Calculations on orthorhombic Sc4BiAs2Te (Cmmm) with HSE yield a bulk modulus B0 of 79 GPa.
Calculations on tetragonal gallium aluminum nitride (GaAl4N5) (I4/m) with GGA-PBEsol yield a bulk modulus B0 of 257 GPa.
With GGA-PBEsol, we obtain for rhombohedral beryllium copper phosphide (BeCuP) (R-3m) a bulk modulus B0 of 127 GPa.
Calculations on rhombohedral intermetallic BaAgZn2 (R3m) with PET-OMAD-S (machine-learned potential) yield a bulk modulus B0 of 42 GPa.